DFT results

Task: estimate the GGA-PBEsol result for Fe6GeSn (P4/mmm).
Answer: crystal density 9.056 g/cm³, mean nearest-neighbour (NN) spacing 2.476 angstrom, lattice parameter a 4.013 angstrom, lattice parameter c 5.993 angstrom and average nearest-neighbor distance at the 8-coordinate Ge site 2.445 angstrom

Q: What does GGA-PBEsol give for K2NiF4-type Ca2SiO4?
A: The lattice parameter a is 3.569 angstrom, the lattice parameter c is 11.61 angstrom, the crystal density is 3.870 g/cm³ and the mean nearest-neighbour (NN) spacing is 1.937 angstrom.
When it is measured, a = 3.564, c = 11.66 Å (α_HP). When Ca2SiO4 (β, P21/c) is measured, the density is 3.27 g/cm³ (298 K).

Q: What does r2SCAN+SOC give for NiAs-type BaO (P63/mmc) (cell parameters taken from RaO)?
A: The calculated smallest direct gap is 2.890 eV.
Experimentally, unstrained BaO (NaCl type, Fm-3m) has a smallest direct gap of 3.98 eV (single crystal, 2 K, direct gap at X point).

Task: estimate the r²SCAN result for TaCo2 (C2/m) (remark: doubtful: it relaxed to a cell whose proportions differ from the given one's by over 8%).
Answer: net magnetization 0.47 μ_B/atom

Task: estimate the GGA-PBEsol result for Pb2CdSnTe4 (P-1).
Answer: formation enthalpy -0.31 eV/atom

Q: What does r²SCAN give for In4Al2N3As3 (P3m1) (on the lattice of In4Ga2N3As3)?
A: The DOS near EF (about ±0.4 eV) is 0.107 states/eV per atom.

Q: What does GGA-PBEsol give for MgZn3STe3 (Amm2)?
A: The formation enthalpy is -0.51 eV/atom.

Q: What does MS0 give for Li2RaTiSe4 (I-42m)?
A: The formation enthalpy is -1.48 eV/atom.

Task: estimate the GGA-PBEsol result for Nb8Re (I4/mmm) (under 4 GPa).
Answer: mean atomic volume 16.8 A^3/atom

Q: What does HSE06+D3 give for CO2-III (Cmce) (at 4 GPa)?
A: The largest O–ligand distance in the first coordination shell is 1.160 angstrom and the relative volume variation is -21.97 %.

Task: estimate the MACE-MPA-0+D3(BJ) (machine-learned potential) result for Ba2Y2Ge2O (I4/mmm) (remark: without LO-TO splitting).
Answer: highest-frequency Γ mode without LO–TO splitting 342 cm^-1

Q: What does r²SCAN give for NiPt2Ge2 (P4/mbm) (under 5 GPa)?
A: The DOS near EF (about ±0.2 eV) is 0.206 states/eV per atom.

Q: What does r²SCAN give for SrMn2Al9 (P6/mmm)?
A: The mean atomic volume is 18.3 A^3/atom.

Task: estimate the PBEsol+D3(BJ) result for CuInSbS4 (Imma).
Answer: calculated E_gap 0.00 eV

Q: What does r²SCAN give for Hf4WN4 (I4/m) (under biaxial strain of +3.6% in the (100) plane)?
A: The mean atomic volume is 12.8 A^3/atom.

Q: What does v2-sregTM give for Sc4CSeS2 (Fmmm)?
A: The calculated E_gap is 0.00 eV.

Q: What does r2SCAN+rVV10 give for Sr2ZrTiO6 (P21/c) (remark: doubtful: it includes the strain energy of another functional's geometry)?
A: The formation enthalpy is -3.61 eV/atom.

Q: What does HISS+SOC give for fluorite-type AuIn2 (under biaxial strain of -1.5% in the (110) plane)?
A: The DOS near EF (about ±0.2 eV) is 0.263 states/eV per atom, the Fermi-surface average of vF is 13.60 10⁵ m/s and the mean in-plane stress (negative in compression) is -1.391 GPa.

Task: estimate the HSE result for Li4SiGeS6 (Cm) (under biaxial strain of +1.5% in the (001) plane).
Answer: lattice parameter a 6.835 angstrom, lattice constant b 11.62 angstrom, lattice parameter c 6.694 angstrom, crystal density 2.214 g/cm³, mean nearest-neighbour (NN) spacing 2.221 angstrom and minimum first-shell coordination distance d_min of S 2.073 angstrom

Q: What does GGA-PBEsol give for Cu5Ge (C2/m) (-1.2% biaxial strain in the (100) plane)?
A: The mean atomic volume is 11.9 A^3/atom.

Q: What does PET-OMAD-S (machine-learned potential) give for In4As3Sb (P-4m2)?
A: The Hill shear modulus is 22.81 GPa, the VRH Young's modulus is 59.16 GPa, the elastic stiffness coefficient c11 is 83.59 GPa, the elastic stiffness coefficient c12 is 23.03 GPa, the elastic stiffness coefficient c13 is 39.07 GPa and the elastic stiffness coefficient c33 is 67.41 GPa.

Q: What does r²SCAN give for Ta2Nb3Au (Cmmm)?
A: The mean atomic volume is 17.8 A^3/atom.

Q: What does GGA-PBEsol give for MnB4 (Pnnm) (-0.75% uniaxial strain along [001])?
A: The lattice parameter a is 4.576 angstrom, the lattice constant b is 5.338 angstrom, the lattice parameter c is 2.897 angstrom, the crystal density is 4.608 g/cm³, the mean nearest-neighbour (NN) spacing is 1.769 angstrom and the minimum first-shell coordination distance d_min of Mn is 2.003 angstrom.
Experimentally, unstrained MnB4 (C2/m) has a density of 4.45 g/cm³ (X-ray density).

Q: What does PET-MAD-S 1.6 (machine-learned potential) give for Sc5GeTe4 (I4/m)?
A: The mean atomic volume is 24.7 A^3/atom.

Q: What does HSE12s give for MnNi2 (P21/m) (under uniaxial strain of -3% in the [100] direction)?
A: The calculated E_gap is 0.00 eV.

Task: estimate the GFN1-xTB (tight binding) result for BeTe (F-43m) (+1.6% biaxial strain in the (111) plane).
Answer: E_strained − E_unstrained 7.033 meV per atom and mean in-plane stress (negative in compression) 3.201 GPa

Task: estimate the GGA-PBEsol result for Mn2FeInN (P4/mmm).
Answer: DOS near EF (about ±0.2 eV) 0.884 states/eV per atom, spin polarisation near the Fermi level 1.16 %, maximum local spin moment 1.351 μB, MAE (positive for easy axis) 0.058 meV per atom, Ku 0.831 MJ/m³ and orbital magnetic moment μL of the most magnetic species 0.021 μB

Task: estimate the GGA-PBEsol result for RuCu3Co5 (I-4m2).
Answer: net magnetization 1.11 μ_B/atom

Task: estimate the r²SCAN result for GaAl6NAs6 (Cm) (under uniaxial strain of +1.2% in the [100] direction).
Answer: hole effective mass mh* harmonically averaged over directions 0.364 m0, E_strained − E_unstrained 0.792 meV per atom and axial stress under uniaxial loading (tensile positive) 1.047 GPa

Task: estimate the MACE-MPA-0 (machine-learned potential) result for SnWO5 (C2) (+3% uniaxial deformation along [010], cell otherwise fixed).
Answer: E_strained − E_unstrained 6.124 meV per atom and axial stress under uniaxial loading (tensile positive) 5.097 GPa

Q: What does rev-vdW-DF2 give for Zr3HfO8 (Pmm2)?
A: The calculated E_gap is 4.12 eV.

Task: estimate the SevenNet-0 (machine-learned potential) result for PbTaNO2 (Imma).
Answer: wavenumber of the lowest-lying optical phonon at the Brillouin zone centre (negative if imaginary) -131.0 cm^-1